DFT results

When a (001)-oriented surface of tetragonal LiZrGe (space group P4/nmm) is calculated with DFT (r2SCAN) (remark: on (001), O next to Li, H to Ge, Li and Zr), the kinetic barrier to dissociation of surface-bound H<sub>2</sub>O with the r2SCAN meta-GGA is 0.30 eV and the r2SCAN saddle-point energy for H<sub>2</sub>O dissociation is -0.664 eV. We ran DFT (r2SCAN) on orthorhombic Mn<sub>2</sub>Co<sub>3</sub>Ga (space group Cmmm) and found that its average volume per atom is 11.8 Å^3/atom. We ran the study of a defect (r²SCAN, against HSE06's band edges) on Cu substituting for Si (Cu<sub>Si</sub>) in moganite (SiO<sub>2</sub>) and found that its ΔE<sub>f</sub> of the defect at midgap under optimal growth conditions for its formation is 3.14 eV. When a (11-26)-oriented surface of rhombohedral In<sub>6</sub>Sn<sub>7</sub> (space group R-3m) is calculated with RPBE (remark: relaxed again to a c axis 8% longer than its try's), the RPBE adsorption energy of CO is 0.00 eV, the RPBE adsorption energy of COOH is 0.04 eV and the E<sub>ads</sub>(CO) − E<sub>ads</sub>(COOH) (RPBE) is -0.04 eV. We ran DFT (r2SCAN) on beta-ZnMoO<sub>4</sub> and found that its theoretical energy gap is 2.53 eV. In the lab, it shows a band gap of 3.22 eV (wolframite). We ran r²SCAN+rVV10 on the (21-32) surface of Zr5Sb3S (space group P63/mcm) and found that its surface energy γ is 1.39 J m⁻². When rhombohedral Hf<sub>4</sub>N<sub>3</sub> (space group R3m) is calculated with DFT (LDA) (remark: the magnetic order is undecided), the largest local moment is 0.07 μB, the μ<sub>0M</sub> is 0.07 T and the absolute spin polarisation at the Fermi level is 16 %. When CdS (space group P63mc) is calculated with DFT (r2SCAN), the E<sub>form</sub> is -0.81 eV atom⁻¹. Measurements on CdS (hexagonal, P63mc) find a formation enthalpy of -161.9 kJ/mol.